{"formula": "Be4NaAs3", "sg": "#166", "xc": "SevenNet-l3i5 (machine-learned potential)", "single-crystal elastic constant C44 [GPa]": 12.75, "Poisson's ratio (Voigt–Reuss–Hill average)": 0.353, "longitudinal acoustic velocity (polycrystalline average) [km s⁻¹]": 5.036, "v_t (polycrystal) [km s⁻¹]": 2.400, "Θ_D (elastic) [K]": 316.9}
{"formula": "Sc4PTe4", "sg": "#87", "xc": "PET-OMat-S (machine-learned potential)", "single-crystal elastic constant C44 [GPa]": 23.05, "Poisson's ratio (Voigt–Reuss–Hill average)": 0.227, "longitudinal acoustic velocity (polycrystalline average) [km s⁻¹]": 4.274, "v_t (polycrystal) [km s⁻¹]": 2.539, "Θ_D (elastic) [K]": 280.5}
{"formula": "BiBa2I", "sg": "#123", "xc": "PET-OMat-S (machine-learned potential)", "single-crystal elastic constant C44 [GPa]": 7.20, "Poisson's ratio (Voigt–Reuss–Hill average)": 0.278, "longitudinal acoustic velocity (polycrystalline average) [km s⁻¹]": 2.646, "v_t (polycrystal) [km s⁻¹]": 1.466, "Θ_D (elastic) [K]": 135.3}
{"formula": "NiTa6As2", "sg": "#189", "xc": "SevenNet-l3i5 (machine-learned potential)", "single-crystal elastic constant C44 [GPa]": 53.40, "Poisson's ratio (Voigt–Reuss–Hill average)": 0.394, "longitudinal acoustic velocity (polycrystalline average) [km s⁻¹]": 4.252, "v_t (polycrystal) [km s⁻¹]": 1.778, "Θ_D (elastic) [K]": 234.3}
{"formula": "MgHgSeTe", "sg": "#160", "xc": "PET-OMat-S (machine-learned potential)", "single-crystal elastic constant C44 [GPa]": 10.61, "Poisson's ratio (Voigt–Reuss–Hill average)": 0.350, "longitudinal acoustic velocity (polycrystalline average) [km s⁻¹]": 3.109, "v_t (polycrystal) [km s⁻¹]": 1.493, "Θ_D (elastic) [K]": 156.7}
{"formula": "AlZn3ScO6", "sg": "#160", "xc": "rigid-ion Morse (force field)", "single-crystal elastic constant C44 [GPa]": 53.92, "Poisson's ratio (Voigt–Reuss–Hill average)": 0.355, "longitudinal acoustic velocity (polycrystalline average) [km s⁻¹]": 7.203, "v_t (polycrystal) [km s⁻¹]": 3.417, "Θ_D (elastic) [K]": 514.5}
{"formula": "Hg3STe2", "sg": "#156", "case": "on the lattice of Cd3STe2", "xc": "GAM", "single-crystal elastic constant C44 [GPa]": 9.69, "Poisson's ratio (Voigt–Reuss–Hill average)": 0.371, "longitudinal acoustic velocity (polycrystalline average) [km s⁻¹]": 2.594, "v_t (polycrystal) [km s⁻¹]": 1.175, "Θ_D (elastic) [K]": 121.1}
{"formula": "SnIr6Hf", "sg": "#123", "xc": "PET-OMat-S (machine-learned potential)", "single-crystal elastic constant C44 [GPa]": 163.1, "Poisson's ratio (Voigt–Reuss–Hill average)": 0.273, "longitudinal acoustic velocity (polycrystalline average) [km s⁻¹]": 4.699, "v_t (polycrystal) [km s⁻¹]": 2.625, "Θ_D (elastic) [K]": 347.3}
{"formula": "PbZr2P", "sg": "#194", "xc": "PET-OMat-S (machine-learned potential)", "single-crystal elastic constant C44 [GPa]": 67.53, "Poisson's ratio (Voigt–Reuss–Hill average)": 0.354, "longitudinal acoustic velocity (polycrystalline average) [km s⁻¹]": 4.091, "v_t (polycrystal) [km s⁻¹]": 1.947, "Θ_D (elastic) [K]": 233.0}
{"formula": "Pt3Nb", "sg": "#221", "case": "on the lattice of NbIr3", "xc": "optB88-vdW", "single-crystal elastic constant C44 [GPa]": 121.8, "Poisson's ratio (Voigt–Reuss–Hill average)": 0.359, "longitudinal acoustic velocity (polycrystalline average) [km s⁻¹]": 5.058, "v_t (polycrystal) [km s⁻¹]": 2.372, "Θ_D (elastic) [K]": 321.4}
{"formula": "Sc2Ba3O7", "sg": "#139", "xc": "MACE-MPA-0 (machine-learned potential)", "single-crystal elastic constant C44 [GPa]": 29.22, "Poisson's ratio (Voigt–Reuss–Hill average)": 0.316, "longitudinal acoustic velocity (polycrystalline average) [km s⁻¹]": 5.280, "v_t (polycrystal) [km s⁻¹]": 2.739, "Θ_D (elastic) [K]": 361.2}
{"formula": "Al3Se2S", "sg": "#156", "case": "at 3 GPa", "xc": "PET-OMat-S+D3(BJ) (machine-learned potential)", "single-crystal elastic constant C44 [GPa]": 17.81, "Poisson's ratio (Voigt–Reuss–Hill average)": 0.295}
{"formula": "Pd5Mn4", "sg": "#139", "xc": "PET-OMat-S (machine-learned potential)", "remark": "not the ground state", "single-crystal elastic constant C44 [GPa]": 74.28, "Poisson's ratio (Voigt–Reuss–Hill average)": 0.323, "longitudinal acoustic velocity (polycrystalline average) [km s⁻¹]": 4.370, "v_t (polycrystal) [km s⁻¹]": 2.236, "Θ_D (elastic) [K]": 301.9}
{"formula": "PrTlS2", "sg": "#166", "xc": "MACE-MPA-0 (machine-learned potential)", "single-crystal elastic constant C44 [GPa]": 19.60, "Poisson's ratio (Voigt–Reuss–Hill average)": 0.260, "longitudinal acoustic velocity (polycrystalline average) [km s⁻¹]": 3.364, "v_t (polycrystal) [km s⁻¹]": 1.917, "Θ_D (elastic) [K]": 206.3}
{"formula": "Al5PtTi4", "sg": "#123", "xc": "PET-OMat-S (machine-learned potential)", "single-crystal elastic constant C44 [GPa]": 104.8, "Poisson's ratio (Voigt–Reuss–Hill average)": 0.271, "longitudinal acoustic velocity (polycrystalline average) [km s⁻¹]": 6.129, "v_t (polycrystal) [km s⁻¹]": 3.435, "Θ_D (elastic) [K]": 452.0}
{"formula": "Cu2BaSe4", "sg": "#88", "xc": "MACE-MPA-0 (machine-learned potential)", "single-crystal elastic constant C44 [GPa]": 8.61, "Poisson's ratio (Voigt–Reuss–Hill average)": 0.382, "longitudinal acoustic velocity (polycrystalline average) [km s⁻¹]": 3.207, "v_t (polycrystal) [km s⁻¹]": 1.402, "Θ_D (elastic) [K]": 156.7}
{"formula": "AlNi2Li", "sg": "#123", "xc": "SevenNet-l3i5 (machine-learned potential)", "single-crystal elastic constant C44 [GPa]": 79.68, "Poisson's ratio (Voigt–Reuss–Hill average)": 0.336}
{"formula": "PdPtCaGe2", "sg": "#119", "xc": "PET-OMat-S (machine-learned potential)", "single-crystal elastic constant C44 [GPa]": 28.49, "Poisson's ratio (Voigt–Reuss–Hill average)": 0.404, "longitudinal acoustic velocity (polycrystalline average) [km s⁻¹]": 3.666, "v_t (polycrystal) [km s⁻¹]": 1.474, "Θ_D (elastic) [K]": 185.1}
{"formula": "Nb3Ru3Ga2", "sg": "R3m", "xc": "PET-MAD-S 1.6 (machine-learned potential)", "single-crystal elastic constant C44 [GPa]": 70.68, "Poisson's ratio (Voigt–Reuss–Hill average)": 0.338, "longitudinal acoustic velocity (polycrystalline average) [km s⁻¹]": 5.537, "v_t (polycrystal) [km s⁻¹]": 2.740, "Θ_D (elastic) [K]": 367.9}
{"formula": "Cu2NiPd9", "sg": "#123", "xc": "PET-OMat-S (machine-learned potential)", "single-crystal elastic constant C44 [GPa]": 76.39, "Poisson's ratio (Voigt–Reuss–Hill average)": 0.366, "longitudinal acoustic velocity (polycrystalline average) [km s⁻¹]": 4.559, "v_t (polycrystal) [km s⁻¹]": 2.098, "Θ_D (elastic) [K]": 289.1}
{"formula": "CaAgSb", "sg": "P-6m2", "xc": "PET-MAD-S 1.6 (machine-learned potential)", "single-crystal elastic constant C44 [GPa]": 18.47, "Poisson's ratio (Voigt–Reuss–Hill average)": 0.261, "longitudinal acoustic velocity (polycrystalline average) [km s⁻¹]": 3.704, "v_t (polycrystal) [km s⁻¹]": 2.106, "Θ_D (elastic) [K]": 235.0}
{"formula": "Pd2ZrLaGe2", "sg": "#164", "xc": "MACE-MPA-0 (machine-learned potential)", "single-crystal elastic constant C44 [GPa]": 43.62, "Poisson's ratio (Voigt–Reuss–Hill average)": 0.305, "longitudinal acoustic velocity (polycrystalline average) [km s⁻¹]": 4.426, "v_t (polycrystal) [km s⁻¹]": 2.345, "Θ_D (elastic) [K]": 285.3}
{"formula": "Pb2Al6Mn", "sg": "#189", "xc": "MACE-MPA-0 (machine-learned potential)", "remark": "doubtful: it relaxed to a cell whose proportions differ from the given one's by over 8%", "single-crystal elastic constant C44 [GPa]": 16.83, "Poisson's ratio (Voigt–Reuss–Hill average)": 0.406, "longitudinal acoustic velocity (polycrystalline average) [km s⁻¹]": 3.449, "v_t (polycrystal) [km s⁻¹]": 1.373, "Θ_D (elastic) [K]": 171.8}
{"formula": "Mn4YBaP4", "sg": "#123", "xc": "DFT-LDA", "remark": "doubtful", "single-crystal elastic constant C44 [GPa]": 75.28, "magnetocrystalline anisotropy K per atom (K > 0 for an easy axis) [meV per atom]": -0.005, "magneto-crystalline anisotropy energy (MAE) per volume (positive values favour an easy axis) [MJ/m³]": -0.047, "M_orb for the most magnetic atomic species [μB]": 0.006, "Poisson's ratio (Voigt–Reuss–Hill average)": 0.266, "longitudinal acoustic velocity (polycrystalline average) [km s⁻¹]": 5.867}
{"formula": "SrPdCuZn", "sg": "R3m", "xc": "MACE-MPA-0 (machine-learned potential)", "single-crystal elastic constant C44 [GPa]": 13.97, "Poisson's ratio (Voigt–Reuss–Hill average)": 0.271, "longitudinal acoustic velocity (polycrystalline average) [km s⁻¹]": 3.462, "v_t (polycrystal) [km s⁻¹]": 1.940, "Θ_D (elastic) [K]": 229.3}
{"formula": "PbBeN2", "sg": "#122", "case": "on the lattice of BeGeN2", "xc": "MACE-MPA-0 (machine-learned potential)", "single-crystal elastic constant C44 [GPa]": 119.6, "Poisson's ratio (Voigt–Reuss–Hill average)": 0.414, "longitudinal acoustic velocity (polycrystalline average) [km s⁻¹]": 6.398, "v_t (polycrystal) [km s⁻¹]": 2.453, "Θ_D (elastic) [K]": 391.7}
{"formula": "La3Si2C2", "sg": "#139", "xc": "SevenNet-l3i5 (machine-learned potential)", "single-crystal elastic constant C44 [GPa]": 32.68, "Poisson's ratio (Voigt–Reuss–Hill average)": 0.290, "longitudinal acoustic velocity (polycrystalline average) [km s⁻¹]": 4.549, "v_t (polycrystal) [km s⁻¹]": 2.474, "Θ_D (elastic) [K]": 296.8}
{"formula": "Al4Ni2CoW", "sg": "#123", "xc": "PET-OMat-S (machine-learned potential)", "remark": "doubtful: it relaxed to a cell whose proportions differ from the given one's by over 8%", "single-crystal elastic constant C44 [GPa]": 112.7, "Poisson's ratio (Voigt–Reuss–Hill average)": 0.344, "longitudinal acoustic velocity (polycrystalline average) [km s⁻¹]": 5.638, "v_t (polycrystal) [km s⁻¹]": 2.747, "Θ_D (elastic) [K]": 391.7}
{"formula": "TiIn3Sc3Se8", "sg": "#166", "xc": "r2SCAN meta-GGA", "single-crystal elastic constant C44 [GPa]": 23.61, "Poisson's ratio (Voigt–Reuss–Hill average)": 0.217, "longitudinal acoustic velocity (polycrystalline average) [km s⁻¹]": 3.830, "v_t (polycrystal) [km s⁻¹]": 2.302, "Θ_D (elastic) [K]": 255.9}
{"formula": "Fe2PtNi9", "sg": "P4/mmm", "xc": "EAM (force field)", "single-crystal elastic constant C44 [GPa]": 116.5, "Poisson's ratio (Voigt–Reuss–Hill average)": 0.323, "longitudinal acoustic velocity (polycrystalline average) [km s⁻¹]": 5.111, "v_t (polycrystal) [km s⁻¹]": 2.614, "Θ_D (elastic) [K]": 390.2}
{"formula": "NbTiHf4N6", "sg": "#156", "xc": "PET-OMat-S (machine-learned potential)", "single-crystal elastic constant C44 [GPa]": 173.6, "Poisson's ratio (Voigt–Reuss–Hill average)": 0.275, "longitudinal acoustic velocity (polycrystalline average) [km s⁻¹]": 6.175, "v_t (polycrystal) [km s⁻¹]": 3.441, "Θ_D (elastic) [K]": 509.2}
{"formula": "MoZr2Li", "sg": "#123", "xc": "PET-OMat-S (machine-learned potential)", "single-crystal elastic constant C44 [GPa]": 17.41, "Poisson's ratio (Voigt–Reuss–Hill average)": 0.330, "longitudinal acoustic velocity (polycrystalline average) [km s⁻¹]": 3.803, "v_t (polycrystal) [km s⁻¹]": 1.916, "Θ_D (elastic) [K]": 237.1}